r2SCAN gives Sr$_{2}$Pt$_{3}$AuGa$_{4}$ (P-4m2) (biaxially strained by +2% in the (001) plane) a length of lattice vector a of 4.569 Å, a c-axis lattice parameter of 9.790 Å, a calculated density of 10.05 g cm⁻³, a mean nearest-neighbor separation of 2.696 Å, a distance from platinum to the closest atom in its first coordination shell of 2.494 Å and a maximum distance from Pt to its first-shell neighbors of 2.590 Å.
PBEsol predicts that NiAuPd$_{3}$Al (P-6m2) has a length of lattice vector a of 4.370 Å, a c-axis lattice parameter of 5.230 Å, a calculated density of 11.56 g cm⁻³ and a mean nearest-neighbor separation of 2.537 Å.